Simulation summary

HSE06 gives Cu replacing Al in YAG (Y₃Al₅O₁₂) (substitutional site 16a, coordination number 6 with O ligands, mean bond length at the site 1.92 Å) a shortest Cu–O bond length, q = +2 of 1.89 Å, a Cu off-site displacement, q = +2 of 0.00 Å, a shortest Cu–O bond length, q = +1 of 1.86 Å, a Cu off-site displacement, q = +1 of 0.00 Å, a shortest Cu–O bond length, q = 0 of 1.98 Å and a Cu off-site displacement, q = 0 of 0.00 Å.
HSE06 gives Cu replacing Si in zircon (ZrSiO₄) a shortest Cu–O bond length, q = -2 of 1.85 Å, a Cu off-site displacement, q = -2 of 0.04 Å, a shortest Cu–O bond length, q = -3 of 1.89 Å and a Cu off-site displacement, q = -3 of 0.05 Å.